We ran PBEsol on ZrSnS2Se2 (C2, No. 5) (under uniaxial strain of -3% in the [010] direction) (remark: doubtful: it relaxed to a cell whose proportions differ from the given one's by over 8%) and found that its strain energy is 0.560 meV/atom and its axial stress under uniaxial loading (tensile positive) is -0.193 GPa. When a sheet of Bi3SbTe6 (+3.2% biaxial strain in its plane) is calculated with MS2, the strain energy is 13.83 meV/atom and the mean in-plane 2D stress (positive = tensile) is 2.074 N/m. When TiSn3S5Se3 (P3m1) (+2.4% uniaxial strain along [1-100]) is calculated with PET-OMAD-S+D3(BJ) (machine-learned potential), the strain energy is 4.083 meV/atom and the axial stress under uniaxial loading (tensile positive) is 2.545 GPa. When InGaSb2 (P3m1) (-1.5% uniaxial strain along [0001]) is calculated with PET-OMAD-S+D3(BJ) (machine-learned potential), the strain energy is 1.550 meV/atom and the axial stress under uniaxial loading (tensile positive) is -1.132 GPa. We ran r²SCAN on Na3As-type lithium phosphide (biaxially strained by +1% in the (0001) plane) and found that its strain energy is 1.110 meV/atom and its avg. in-plane stress (+ = tension) is 1.187 GPa. When Ti4Co5Ni (P4/mmm, No. 123) (biaxially strained by -0.5% in the (110) plane) is calculated with PET-OMat-S (machine-learned potential), the strain energy is 0.561 meV/atom and the avg. in-plane stress (+ = tension) is -1.449 GPa. When Ni2Cu5 (C2/m, No. 12) (ε_biax = -3% in the (001) plane, all other strains zero) is calculated with PET-OMat-S (machine-learned potential), the strain energy is 26.16 meV/atom and the avg. in-plane stress (+ = tension) is -13.39 GPa. We ran MACE-MPA-0 (machine-learned potential) on YAl3O6 (C2/m, No. 12) (biaxially strained by +0.75% in the (001) plane) and found that its strain energy is 1.335 meV/atom and its avg. in-plane stress (+ = tension) is 2.431 GPa. We ran GFN1-xTB (tight binding) on a sheet of ZrSe2 (+6% uniaxial strain in its plane, at right angles to a shortest lattice vector, other dimensions held) and found that its strain energy is 21.79 meV/atom and its uniaxial stress as force per unit width (positive for tension) is 2.557 N/m. We ran r²SCAN on ordered Si0.5Ge2.5N4 (Cc, No. 9) (biaxially strained by -0.8% in the (001) plane) and found that its strain energy is 1.882 meV/atom and its avg. in-plane stress (+ = tension) is -3.174 GPa. When Pb2ZrTiO6 (I4mm) (-2.4% biaxial strain in the (001) plane) is calculated with PET-MAD-S 1.6 (machine-learned potential), the strain energy is 8.360 meV/atom and the avg. in-plane stress (+ = tension) is -3.291 GPa. We ran SevenNet-l3i5 (machine-learned potential) on ThTc2Si2 (I4/mmm) (+1.6% biaxial strain in the (001) plane) and found that its strain energy is 4.580 meV/atom and its avg. in-plane stress (+ = tension) is 2.559 GPa. We ran GFN1-xTB (tight binding) on CoNi3Si8 (Cmmm) (+1.5% uniaxial strain along [001]) and found that its strain energy is 0.950 meV/atom and its axial stress under uniaxial loading (tensile positive) is 1.047 GPa. We ran MACE-MPA-0+D3(BJ) (machine-learned potential) on tantala (Cmmm, No. 65) (biaxially strained by -1.6% in the (001) plane) and found that its strain energy is 12.21 meV/atom and its avg. in-plane stress (+ = tension) is -9.054 GPa. We ran PET-OMat-S (machine-learned potential) on MnZnS2 (Cm, No. 8) (biaxially strained by +2% in the (010) plane) and found that its strain energy is 5.784 meV/atom and its avg. in-plane stress (+ = tension) is 2.163 GPa. We ran Stillinger-Weber (force field) on Cd2SeTe (Pmn21) (+4.5% shear strain between [001] and [100]) and found that its strain energy is 4.323 meV/atom and its τ is 0.996 GPa. We ran GFN1-xTB (tight binding) on beta-Ga2O3 (C2/m) (+2% biaxial strain in the (100) plane) and found that its strain energy is 3.207 meV/atom and its avg. in-plane stress (+ = tension) is 2.127 GPa. When Ga6AlSb7 (Imm2, No. 44) (biaxially strained by +1% in the (001) plane) is calculated with r²SCAN, the strain energy is 1.540 meV/atom and the avg. in-plane stress (+ = tension) is 0.887 GPa. We ran PET-OMAD-S (machine-learned potential) on ordered W0.2Mo0.8 (Fmmm, No. 69) (shear strain of +5.4% between the [001] and [010] directions) and found that its strain energy is 17.14 meV/atom and its τ is 6.672 GPa. When 27R-silicon carbide (R3m, No. 160) (under uniaxial strain of +2.4% in the [1-100] direction) is calculated with Tersoff (force field), the strain energy is 8.873 meV/atom and the axial stress under uniaxial loading (tensile positive) is 11.65 GPa. When FeCo2Si6 (P-3m1, No. 164) (under uniaxial strain of -1% in the [0001] direction) is calculated with PET-OMat-S (machine-learned potential), the strain energy is 0.842 meV/atom and the axial stress under uniaxial loading (tensile positive) is -2.217 GPa. We ran rVV10 on 3R-gallium selenide (biaxially strained by +3% in the (0001) plane) and found that its strain energy is 13.21 meV/atom and its avg. in-plane stress (+ = tension) is 2.618 GPa. We ran PBEsol on SnGeSiN4 (Pm, No. 6) (biaxially strained by -3.6% in the (100) plane) and found that its strain energy is 28.74 meV/atom and its avg. in-plane stress (+ = tension) is -10.05 GPa. When IrPt3 (P4/mmm, No. 123) (shear strain of +1.2% between the [100] and [001] directions) is calculated with PET-OMat-S (machine-learned potential), the strain energy is 0.694 meV/atom and the τ is 1.209 GPa.